DFT results

transition-state theory on r²SCAN+rVV10 gives the reaction PhSH → SPh* + H* (by S-H scission, opening one of the surface's Si-O bonds; PhSH = benzenethiol) on model SiOCH: methylated a-SiO<sub>2</sub>, 2.8 Si-CH<sub>3</sub> nm⁻², 1.4 OH nm⁻² (1.45 nm² surface unit cell, gas-phase pressure of 10 Pa) (remark: this method missed its lab check on sticking probabilities; one patch of a glass that a learned potential made; the saddle may be that of another motion; the slab may have a lower form; with estimated vibrations) a log10(r<sub>net</sub> / s⁻¹) per site at 150 °C, competing reactions neglected of -19.1, a log10(r<sub>net</sub> / s⁻¹) per site at 250 °C, competing reactions neglected of -15.6, a log10(r<sub>net</sub> / s⁻¹) per site at 350 °C, competing reactions neglected of -13.3 and a log10(r<sub>net</sub> / s⁻¹) per site at 450 °C, competing reactions neglected of -11.6. transition-state theory on optB88-vdW//r²SCAN+rVV10 gives the reaction [C2H3O2]* + Ti(NMe2)4 → NMe2* + [C2H3O2]Ti(NMe2)3* (Ti(NMe2)4 = tetrakis(dimethylamido)titanium) at a full inhibitor layer of acetic acid (bound by AcOH → C2H3O2* + ½ H2; 7.6 per nm²) on clean Ru(0001) (1.57 nm² surface unit cell, gas-phase pressure of 10 Pa) (remark: not checked against measurements; a surface atom is drawn up, over an unknown barrier; from a constrained structure, not a true saddle; its electronic state is in doubt; the final products' energy is unknown; with estimated vibrations) a log10(r<sub>net</sub> / s⁻¹) per site at 150 °C, competing reactions neglected of -67.5, a log10(r<sub>net</sub> / s⁻¹) per site at 250 °C, competing reactions neglected of -55.9 and a log10(r<sub>net</sub> / s⁻¹) per site at 350 °C, competing reactions neglected of -48.0. transition-state theory on r²SCAN+rVV10 gives the reaction Mo(CO)6 → MoC6O6(NH2)* (in which the surface's Si-N bond parts, with what it took from the surface in brackets) at a full inhibitor layer of butanal (bound by butanal → C4H8O*; 0.9 per nm²) on non-crystalline Si<sub>3</sub>N<sub>4</sub> with 4.3 surface NH<sub>2</sub> and 4.3 surface NH per square nanometer (1.16 nm² surface unit cell, gas-phase pressure of 10 Pa) (remark: not checked against measurements; from a constrained structure, not a true saddle; its edge-sharing tetrahedra may be unusually reactive; one patch of a glass that a learned potential made; the product can fall back, so it assumes a further step that takes 1 s; the slab has a lower form; with estimated vibrations) a log10(r<sub>net</sub> / s⁻¹) per site at 150 °C, competing reactions neglected of -11.5, a log10(r<sub>net</sub> / s⁻¹) per site at 250 °C, competing reactions neglected of -9.4 and a log10(r<sub>net</sub> / s⁻¹) per site at 350 °C, competing reactions neglected of -9.4. transition-state theory on HSE06-D3(BJ)//r²SCAN+rVV10 predicts that the reaction O-H* + MoOCl4 → O-MoOCl3* + HCl at a full inhibitor layer of bis(dimethylamino)dimethylsilane (bound by SiMe2(NMe2)2 + H* → SiC4H12N* + C2H7N; 1.8 per nm²) on a-Al<sub>2</sub>O<sub>3</sub> (7.2 OH/nm²) (1.11 nm² surface unit cell, gas-phase pressure of 10 Pa) (remark: not checked against measurements; from a constrained structure, not a true saddle; its electronic state is in doubt; one patch of a glass that a learned potential made; the products lie above the transition state; the slab has a lower form; with estimated vibrations) has a log10(r<sub>net</sub> / s⁻¹) per site at 250 °C, competing reactions neglected of 4.2, a log10(r<sub>net</sub> / s⁻¹) per site at 400 °C, competing reactions neglected of 4.1 and a log10(r<sub>net</sub> / s⁻¹) per site at 550 °C, competing reactions neglected of 4.0. transition-state theory on optB88-vdW//r²SCAN+rVV10 predicts that the reaction O-H* + Si(nPr)(OMe)3 → O-Si(nPr)(OMe)2* + MeOH (Si(nPr)(OMe)3 = trimethoxy(propyl)silane) on a-HfO<sub>2</sub> (6.7 OH/nm²) (1.19 nm² surface unit cell, gas-phase pressure of 10 Pa) (remark: r2SCAN+rVV10 missed its lab check on sticking probabilities; one patch of a glass that a learned potential made; other bonds change too) has a log10(r<sub>net</sub> / s⁻¹) per site at 150 °C, competing reactions neglected of 2.6, a log10(r<sub>net</sub> / s⁻¹) per site at 250 °C, competing reactions neglected of 1.8, a log10(r<sub>net</sub> / s⁻¹) per site at 350 °C, competing reactions neglected of 0.6 and a log10(r<sub>net</sub> / s⁻¹) per site at 450 °C, competing reactions neglected of -0.3.